HSE06 on r2SCAN geometries gives an O atom (bonded to 4 Ga at 1.83 to 2.31 Å) in Ga2O3 (amorphous) (quenched sample no. 5, free of defects) (remark: such values missed their lab check; a learned potential made the glass) a ¹⁷O quadrupolar coupling constant C_Q of -3.41 MHz.

DFT-r2SCAN gives a Zn atom (bonded to 4 O; 2.68 Å from the defect) at an O vacancy holding one H (charge -1; as H on metal; the missing O was bonded to 3 Ga; nearest metals Ga at 1.5 Å, Ga at 1.9 Å, Ga at 2.0 Å, Zn at 2.5 Å and Zn at 3.4 Å) in amorphous Ga-Zn oxide (Ga:Zn = 1:2) (remark: not checked against measurements; a learned potential made the glass; it may ionize in a larger cell; metals trap two of the electrons, and in HSE06 such forms are almost never as stable as charge +1; without the cell's charged background, about 0.2 eV higher per unit of positive charge; with the core hole its sign may differ) an initial-state Zn 1s core-level binding energy shift relative to the Zn average in the defect-free film of -0.37 eV and an initial-state contribution to the Zn 1s binding energy shift, referenced to the same atom with no defect present of -0.20 eV.

DFT-r2SCAN predicts that interstitial Co in amorphous AlN (+1 charge state, average over supercells) (remark: a learned potential made the glass; a saddle is unconfirmed) has a q_Bader(Co) at the migration saddle of 0.23 e, a total magnetic moment at the transition state of migration of 2 μB, a nearest-neighbour distance of Co at the migration saddle point of 1.87 Å and a deformation energy of the glass at the diffusion transition state of 2.20 eV.

r2SCAN ΔSCF gives an O atom (of a hydroxyl; neighbours Zn at 2.07 Å (which has 5 O), Zn at 2.17 Å (4 O), In at 2.21 Å (5 O); H at 0.982 Å; 0.98 Å from the defect) at interstitial H (charge -1; as a hydroxyl; nearest metals In at 2.4 Å, In at 2.5 Å, Zn at 2.6 Å, Zn at 2.8 Å and In at 3.0 Å) in a-In-Zn-O (cation ratio In:Zn = 1:3) (remark: a learned potential made the glass; it may ionize in a larger cell; metals trap two of the electrons, and in HSE06 such forms are almost never as stable as charge +1; without the cell's charged background, about 0.2 eV higher per unit of positive charge) an O 1s core-level shift (CLS) from the mean O binding energy in the pristine film of 1.05 eV.

transition-state theory on HSE06-D3(BJ)//r2SCAN+rVV10 gives the reaction O-H* + InMe3 → O-InMe2* + CH4 (first ligand exchange) on AlN (10-10) surface, OH:Al = 1:1 and H:N = 1:1 in the top layer, OH on Al and H on N (0.93 nm² supercell) (remark: r2SCAN+rVV10 missed its lab check on barriers) a common logarithm of the barrier-crossing frequency per free site, in s⁻¹, from the gas at 1 Torr and 200 °C of 3.5, a common logarithm of the barrier-crossing frequency per free site, in s⁻¹, from the gas at 1 Torr and 300 °C of 2.8, a common logarithm of the barrier-crossing frequency per free site, in s⁻¹, from the gas at 1 Torr and 400 °C of 2.3, a log10 of the rate constant in s⁻¹ from the adsorbed state at 100 °C of 5.2, a log10 of the rate constant in s⁻¹ from the adsorbed state at 200 °C of 6.9 and a log10 of the rate constant in s⁻¹ from the adsorbed state at 300 °C of 7.9.

HSE06-D3(BJ)//r2SCAN+rVV10 gives the etch step (*Si)2(*SiH)SiH + Br(g) → (*Si)2(*SiH)Si• + HBr(g) (Br• taking H) on (2×1) Si(100) with one hydrogen atom chemisorbed on each atom of the surface dimers (cell area 1.18 nm²) (remark: this method missed its lab check on barriers; a barrierless path may exist; a lower path may exist; semilocal DFT tends to lower or remove radicals' barriers; the saddle may be that of another motion) a forward barrier from the starting geometry of the path of -0.02 eV.

ωB97M-V/SMD//B3LYP-D4 gives the aqueous reaction with reactants S(O)2(OH)(OOH) and SiH3(GeH3) and products H2SO4 and SiH2(OH)(GeH3) (purely implicit solvation in pure water, undissociated molecules at 1 M) (remark: checked against only a few measurements) a ΔG of reaction (25 °C) of -429.4 kJ mol⁻¹ and an Eel(products) − Eel(reactants) of -436.2 kJ mol⁻¹.

r2SCAN ΔSCF gives the beryllium–fluorine complex (Be_Si–F_C) in 4H-carborundum (No. 186) (4H polytype, charge +1, on the C site with 4 Si at 1.89 Å and the Si site with 4 C at 1.89 to 1.90 Å, atom: Be with 3 C at 1.79 to 1.80 Å, part of the defect) (remark: such values missed their lab check, which had only other elements) a Be 1s core-level binding energy shift relative to substitutional Be on the Si site in charge state -2 of 1.79 eV.

RPBE on r2SCAN+rVV10 geometries gives a polar orthorhombic Hf0.5Zr0.5O2(001) thin film (space group Pca2_1) with silicon-terminated CoSi2(001) top and bottom electrodes shorted together (8 cation planes thick, ordered alloy, fluorite-type CoSi2 strained to fit the film, abrupt single-domain model, polarization counted from cubic fluorite, with 1/2 O removed and 1/2 F added for each outermost cation at its top interface, at the bottom electrode) (remark: the same calculation in r2SCAN+rVV10 missed its lab check; the electrode is strained by up to 5.1%; includes any change in the interface's bonding) a ΔφBn on switching P from pointing toward the electrode to pointing away from it of 0.08 eV.

HISS predicts that N on O's site in anatase TiO2 (I41/amd) (net spin 1 μB at charge +6 and 0 μB at charge +5, in a metastable form at charge +5) (remark: it has rearranged away from the named sites; one charge is never the lowest (negative U); an unsure charge correction) has a total mass-weighted distortion ΔQ (+6/+5) of 4.11 amu^½ Å and a maximum atomic displacement between charge states +6 and +5 of 0.52 Å.

RPBE//rev-vdW-DF2 gives the reaction Mo(CO)* → Mo* + CO* on Mo/Si-terminated tetragonal MoSi2(110) (remark: the top lies below the separated reactants or products) a barrier height from the adsorbed reactant to the transition state of -0.02 eV.

r2SCAN+rVV10//rev-vdW-DF2 gives WOF on the Si-terminated tetragonal WSi2(112) surface at an initial O coverage of 9.6 atoms/nm² (supercell area of 1.24 nm²) (remark: the same calculation in rev-vdW-DF2 missed its lab check on clean surfaces; the surface itself rearranges; the layer rearranges into a higher form than its reference, and a lower one may exist; the layer has a lower arrangement that the search missed; the search may have missed a lower arrangement of the layer; may include a further rebuilding of the surface) an adsorption energy (negative values indicate binding) of -6.05 eV.

scalar-relativistic Hartree-Fock gives an isolated pair of neutral Hf and Hg atoms (lowest electronic state found, relative to the separate atoms) (remark: not checked against measurements) an E_int at R = 1 Å of 316.3 eV.

DD-PBE0 on HSE06 geometries predicts that the fluorine–magnesium complex (F_O–Mg_Al) in alpha-aluminum(III) oxide (No. 167) (charge +1, spin 1/2, about C1 symmetry, nucleus: F with 2 Al at 1.88 to 2.06 Å and 1 Mg at 1.93 Å, part of the defect, 4.11 Å from the atom with the most spin) (remark: HSE06, which gave the structure, may spread the hole too far) has a ¹⁹F isotropic hyperfine interaction A_iso of -0.36 MHz, an anisotropic ¹⁹F hyperfine constant b (A∥ = a + 2b) of 0.92 MHz and a net spin within the atom's Voronoi cell of 0.000 electrons.

PBEsol on r2SCAN geometries gives indium incorporated on the niobium sublattice (In_Nb) in hexagonal niobium disilicide (NbSi2) (No. 180) (remark: not checked against measurements) a dissolution energy of In with elemental bulk In and Nb as reference states of 4.57 eV.

DFT-r2SCAN predicts that vacancy-mediated palladium diffusion in cubic ruthenium monoaluminide (RuAl) (No. 221) (Pd substituting for Al together with an Al vacancy as the initial state, whose lowest-energy solute-vacancy complex places Pd on an Ru site) (remark: a structure wasn't relaxed in its final electronic state) has a Bader charge of Pd in the lowest-energy configuration of -1.30 e, a magnetic moment of the palladium atom in the minimum-energy configuration of 0.03 μB, a ΔV_rel (ground state) of -2.0 Å³, a shortest Pd–Al interatomic distance in the most stable configuration of 2.59 Å and a shortest Pd–Ru interatomic distance in the most stable configuration of 2.71 Å.

r2SCAN+rVV10 with HSE06 band edges gives Nb on As's site in α-As2Te3 (C2/m) (on the 4i site with 6 Te neighbours at a mean 2.87 Å) (remark: spin-orbit coupling matters here, and is left out; less sure for a partly filled d or f shell; this method missed its lab check) a (+/2+) CTL above the VBM of 0.36 eV and a (+/2+) CTL below the CBM of 0.40 eV.

RPBE//rev-vdW-DF2 predicts that the splitting of surface-bound HI into hydrogen and iodine adatoms on the (0001) face of ruthenium already carrying 2.9 CH2CHCH2 per square nanometer (supercell area of 1.02 nm²) (remark: not checked against measurements) has a reaction energy for separately adsorbed reactants and products of -2.28 eV.

r2SCAN-D4/SMD//B3LYP-D4 predicts that the Si-Si bond-breaking attack of OH⁻(aq) on the Si(SiH3)2(OH)-SiH3 cluster model of silicon (6 additional explicit water molecules, 1 M etchant, associative mechanism) (remark: this method missed its lab check) has a free energy of the product complex with respect to the isolated reactants at 25 °C of -89.1 kJ mol⁻¹.

r2SCAN with half a core hole predicts that an O atom (neighbours Ga at 1.87 Å (which has 4 O), In at 2.13 Å (6 O), In at 2.35 Å (6 O), In at 2.43 Å (5 O)) in In-Ga-Zn oxide (amorphous, 5:1:6 metal atomic ratio) (quenched structure 7, no defects, broadening of 1 eV, energy axis shifted so the ZnO peak matches experiment) (remark: such values missed their lab check; a learned potential made the glass) has an onset energy of the oxygen K-edge NEXAFS spectrum at the 0.25 Mb level of 531.45 eV, an O K-edge absorption centroid position in the 528–548 eV window of 538.57 eV, an energy position of peak 1 of 4 in the O K-edge X-ray absorption near-edge structure of 533.2 eV, an O K-edge photoabsorption peak location (no. 2 of 4) of 535.3 eV, an O K-edge XANES peak position (peak 3 of 4) of 537.6 eV and a 4th peak energy in O K-XANES (of 4 peaks) of 539.5 eV.

transition-state theory with Eckart tunneling on CCSD(T)//ωB97X-D3(BJ) gives the homogeneous gas reaction Al(C2H5)3 + H → Al(C2H4)(C2H5)2 + H2 (abstraction by H) (remark: this method's rates of abstraction were about tenfold off measurements) a log10 rate constant (cm3 molecule-1 s-1, 100 °C, high-P limit) of -13.6, a log10 rate constant (cm3 molecule-1 s-1, 200 °C, high-P limit) of -13.1, a log10 rate constant (cm3 molecule-1 s-1, 300 °C, high-P limit) of -12.7 and a log10 rate constant (cm3 molecule-1 s-1, 400 °C, high-P limit) of -12.4.

DFT-HSE06 predicts that aluminum incorporated on the silicon sublattice (Al_Si) in zircon (ZrSiO4) (remark: the carriers may be the host's own; a charge may not be stable; the host's gap may be too narrow; not checked against measurements) has a (0/+) CTL above the VBM of 0.22 eV and a donor ionization energy (0/+) of 6.24 eV.

DD-PBE0 on HSE06 geometries gives Si on Hf's site next to Sn on Hf's site in monoclinic HfO2 (P21/c) (charge +1, spin 1/2, about C1 symmetry, nucleus: O with 1 Si at 1.67 Å and 2 Hf at 2.21 to 2.76 Å, 2.14 Å from the atom with the most spin) an isotropic hyperfine parameter a for ¹⁷O of -62.0 MHz, an anisotropic part b of the ¹⁷O hyperfine interaction (A∥ = a_iso + 2b) of -56.1 MHz, an e²qQ/h for ¹⁷O of 5.73 MHz and a net spin within the atom's Voronoi cell of 0.335 electrons.

rev-vdW-DF2//r2SCAN+rVV10 gives the etch step (*N)3SiF + CH3F(g) → (*N)2SiF2 + *N(CH3) (CH3F breaking the Si-N back bond) on amorphous Si3N4 with surface concentrations [F] = 4.3 nm⁻² and [NH] = 4.3 nm⁻² (Si center, neighbors before reaction F (1.58 Å), N (1.73 Å), N (1.77 Å) and N (1.80 Å), scission of the 1.80 Å bond, 1.16 nm² cell) (remark: not checked against measurements; its edge-sharing tetrahedra may be unusually reactive; one patch of a glass that a learned potential made; one site of one small amorphous model; the surface is metastable, as it has a lower form) a product energy relative to the separated reactants of -1.01 eV.